Calculated properties

When Cr2 O8 Sn1 Te1 (Cmmm) is calculated with r²SCAN+U, the EFG tensor eigenvalue V_zz for Cr is -1.90 ×10²¹ V/m², the η_Q(Cr) is 0.26, the magnitude of the Cr quadrupole coupling constant is 6.91 MHz, the highest pure quadrupole resonance frequency of chromium is 3.49 MHz, the EFG tensor eigenvalue V_zz for Sn is 14.8 ×10²¹ V/m² and the η_Q(Sn) is 0.98.
When Ga2 Mn6 Sn4 Y1 (P6/mmm) is calculated with r2SCAN, the EFG tensor eigenvalue V_zz for Y is -1.13 ×10²¹ V/m², the η_Q(Y) is 0.00, the EFG tensor eigenvalue V_zz for Mn is -2.72 ×10²¹ V/m², the η_Q(Mn) is 0.15, the magnitude of the Mn quadrupole coupling constant is 21.7 MHz and the highest pure quadrupole resonance frequency of manganese is 6.47 MHz.